Calculated properties

1. the reaction SiHOH* → OH* + SiH* on Ru(10-15): harmonic transition-state theory on r2SCAN+rVV10//rev-vdW-DF2 (remark: the same calculation in rev-vdW-DF2 missed its lab check on barriers; the barrier may be far too high, as the path may not begin at the reactant's lowest pose) log10(k1/s⁻¹), forward step, T = 200 °C 3.5, log10(k1/s⁻¹), forward step, T = 300 °C 5.0, log10(k1/s⁻¹), forward step, T = 400 °C 6.0, log10 of the reverse rate constant in s⁻¹ at 300 °C, per site at unit coverages -1.8
2. the reaction Mo(C6H6)2* → Mo(C6H6)* + C6H6* on Mo(110) precovered with 1.1 C6H6 per nm², 1.75 nm² cell: harmonic transition-state theory on optB88-vdW//rev-vdW-DF2 (remark: the same calculation in rev-vdW-DF2 missed its lab check on clean surfaces' barriers; the barrier may be too high, as the path starts above the reactants' lowest state; a lower path, on which other bonds change too, may exist; the path may rise further; only an estimate, as no saddle converged; may be too fast, as any rise to the separated fragments isn't counted) log10(k1/s⁻¹), forward step, T = 200 °C -3.9, log10(k1/s⁻¹), forward step, T = 300 °C -1.1, log10(k1/s⁻¹), forward step, T = 400 °C 0.8
3. dissociation of adsorbed CH2 into adsorbed CH and H on Rh(211): harmonic transition-state theory on r2SCAN+rVV10//rev-vdW-DF2 (remark: the same calculation in rev-vdW-DF2 missed its lab check on barriers; the slab's lower magnetic state isn't used) log10(k1/s⁻¹), forward step, T = 200 °C 11.8, log10(k1/s⁻¹), forward step, T = 300 °C 12.0, log10(k1/s⁻¹), forward step, T = 400 °C 12.1, log10 of the reverse rate constant in s⁻¹ at 300 °C, per site at unit coverages 5.2
4. the reaction Ti(N(CH3)2)* → Ti* + N(CH3)2* on Si-terminated C49-TiSi2(021) (axes a < c < b): harmonic transition-state theory on rev-vdW-DF2 (remark: this method missed its lab check on barriers) log10(k1/s⁻¹), forward step, T = 200 °C -3.5, log10(k1/s⁻¹), forward step, T = 300 °C -0.9, log10(k1/s⁻¹), forward step, T = 400 °C 0.9, log10 of the reverse rate constant in s⁻¹ at 300 °C, per site at unit coverages 3.4